First-principles data

We ran SCAN on the (100) surface of Ca2PdH4 in I4/mmm (8.8 Å film) (remark: doubtful: it includes the strain energy of another functional's geometry) and found that its surface energy γ is 1.02 J/m2. When a (001)-oriented surface of Nb3Ga2C in P4_132 (3.5-Å-thick slab) is calculated with DFT (PBEsol), the surface energy γ is 2.67 J/m2. When a (100)-oriented surface of Ba4SbTe2Br in I4/mmm (6.9-Å-thick slab) is calculated with r2SCAN meta-GGA, the surface energy γ is 0.29 J/m2. We ran MACE-MPA-0 (machine-learned potential) on a (11-20)-oriented surface of Ta3Ru4Al in R-3m (10.9-Å-thick slab) and found that its surface energy γ is 2.05 J/m2.